{"formula": "hexagonal As1 Br1 Mo1", "sg": "P-6m2, hexagonal", "xc": "rev-vdW-DF2", "density of states within about 0.2 eV of the Fermi level [states/eV per atom]": 0.950}
{"formula": "Sc2AgGeN4", "sg": "P-6m2", "case": "+1.5% shear strain between [0001] and [11-20]", "xc": "DFT (PBEsol)", "remark": "doubtful", "density of states within about 0.2 eV of the Fermi level [states/eV per atom]": 0.202}
{"formula": "rhombohedral Ag5Ge2 (silver germanide)", "sg": "R-3m, rhombohedral", "xc": "DFT (r2SCAN)", "density of states within about 0.2 eV of the Fermi level [states/eV per atom]": 0.312}
{"formula": "tetragonal Ti-Nb-Ru-Al compound TiNbRu4Al2", "sg": "P4/mmm, tetragonal", "case": "+2% biaxial strain in the (001) plane", "xc": "WC", "density of states within about 0.2 eV of the Fermi level [states/eV per atom]": 0.627, "energy relative to the unstrained cell [meV/atom]": 13.82, "mean in-plane stress, positive in tension [GPa]": 7.791}